Simulation summary

crystal & space group & case & theory & photon energy at which the absorption coefficient reaches 1 μm⁻¹ [eV] \\
\hline
Y₂Te₃ & Pnma & gap: HSE06, wavelength: 589, thickness: 500 & r²SCAN+rVV10 with independent particles and HSE06's gap, where absorption reaches 1 per μm & 1.20 \\